{"compound": "B2 NbRu", "space_group": "Pm-3m", "method": "PBEsol", "density of states within about 0.2 eV of the Fermi level [states/eV per atom]": 1.508, "mean Fermi velocity [10⁵ m/s]": 3.238}
{"compound": "CdCoBr4", "system": "sheet, +1% biaxial strain in its plane", "method": "PBE", "ionization energy [eV]": 6.27}
{"compound": "lithium niobium chloride (LiNbCl6)", "space_group": "R-3", "method": "PET-OMat-S (machine-learned potential)", "volume [Å³/atom]": 25.9}
{"compound": "tin platinum tungsten sulfide (SnPt2WS8)", "space_group": "Cm", "method": "rVV10", "volume [Å³/atom]": 20.9}